Calculated properties

gas-phase reaction [ZnMe(SMe)]2 → 2 ZnMe(SMe) by ωB97M-V//PBE0-D3(BJ) (remark: not checked against measurements) => enthalpy of dissociation at 298 K 99.9 kJ mol⁻¹, Δ$_{r}$G (298 K, 1 bar) 47 kJ mol⁻¹, Δ$_{r}$G (500 K, 1 bar) 8 kJ mol⁻¹, Δ$_{r}$G (700 K, 1 bar) -30 kJ mol⁻¹
the gas-phase reaction [In(NEt2)]2 → 2 In(NEt2) by ωB97M-V//PBE0-D3(BJ) (remark: not checked against measurements) => enthalpy of dissociation at 298 K 107.8 kJ mol⁻¹, Δ$_{r}$G (298 K, 1 bar) 56 kJ mol⁻¹, Δ$_{r}$G (500 K, 1 bar) 18 kJ mol⁻¹, Δ$_{r}$G (700 K, 1 bar) -19 kJ mol⁻¹
the gas-phase reaction [Ti(SMe)4]2 → 2 Ti(SMe)4 by ωB97M(2)//PBE0-D3(BJ) (remark: not checked against measurements) => enthalpy of dissociation at 298 K 153.5 kJ mol⁻¹
gas-phase reaction [BCl2(OEt)]2 → 2 BCl2(OEt) by ωB97M-V//PBE0-D3(BJ) (remark: not checked against measurements) => enthalpy of dissociation at 298 K 46.8 kJ mol⁻¹, Δ$_{r}$G (298 K, 1 bar) -19 kJ mol⁻¹, Δ$_{r}$G (500 K, 1 bar) -64 kJ mol⁻¹, Δ$_{r}$G (700 K, 1 bar) -107 kJ mol⁻¹